Calculated properties

hexagonal ZnS (P63mc, no. 186), +2% (0001) biaxial strain
functional: PBE
calculated bandgap: 2.28 eV
observed: unstrained ZnS (zincblende, F-43m): band gap 3.54 eV (300 K, direct)

trigonal Al3P2As (P3m1, no. 156)
functional: PBE
calculated minimum vertical band gap: 2.314 eV

monoclinic Li4RbCsCl6 (C2/m, no. 12), -0.5% (001) biaxial strain
functional: PBE
mh* (harmonic average over directions): 1.253 m0
E_strain: 0.258 meV per atom
direction-averaged in-plane stress σip (positive for tension): -0.238 GPa

trigonal Sn2S3Se (P3m1, no. 156), -1% (0001) biaxial strain
functional: SevenNet-0+D3(BJ) (machine-learned potential)
E_strain: 1.757 meV per atom
direction-averaged in-plane stress σip (positive for tension): -1.256 GPa